Simulation summary

We ran PET-MAD-S 1.6 (machine-learned potential) on a (11-20)-oriented ordered LaIn0.25Ga0.75 surface (#166) (slab thickness = 8.0 Å) (remark: doubtful: the cell's symmetry or starting geometry may have kept it from a lower structure) and found that its surface energy is 0.87 J/m2. We ran HISS on Hf2AlGe4 (#115) and found that its density of states within about 0.4 eV of the Fermi level is 0.223 states/eV per atom, its shear modulus (Hill average) is 64.19 GPa, its Young's modulus (Hill average) is 162.1 GPa, its elastic constant C11 is 183.9 GPa, its elastic constant C12 is 106.1 GPa and its elastic constant C13 is 79.36 GPa.